Computed values

- TiMoTe4, sheet: DFT (PBEsol) mean density of states in a window of roughly ±0.2 eV centred on EF 0.651 states/eV per atom
- LuMn2Sb2 [#164]: DFT (r2SCAN) mean density of states in a window of roughly ±0.2 eV centred on EF 0.499 states/eV per atom, maximum local spin moment 3.866 μ_B
- ordered Si0.125Ge0.875 [#8], +2% biaxial strain parallel to (010): GFN1-xTB (tight binding) mean density of states in a window of roughly ±0.2 eV centred on EF 0.049 states/eV per atom, total energy per atom referenced to zero strain 7.876 meV per atom, average in-plane stress (σxx + σyy)/2 (tensile > 0) 2.558 GPa
- Ag2In [#194], at p = 10 GPa: PW91 mean density of states in a window of roughly ±0.2 eV centred on EF 0.193 states/eV per atom
- Ga2NP [P-3m1]: rVV10 mean density of states in a window of roughly ±0.2 eV centred on EF 0.274 states/eV per atom
- BaTiS3 [#221]: DFT (PBEsol) mean density of states in a window of roughly ±0.2 eV centred on EF 0.252 states/eV per atom, structural energy difference relative to the Amm2 form 0.69 meV per atom
- ordered In0.5Ga0.5N [#123], at p = 20 GPa: PBEsol+D3(BJ) (remark: doubtful) mean density of states in a window of roughly ±0.2 eV centred on EF 0.068 states/eV per atom
- AuSbPBr [#156], at p = 0.5 GPa: PBE+D3(BJ) mean density of states in a window of roughly ±0.2 eV centred on EF 0.380 states/eV per atom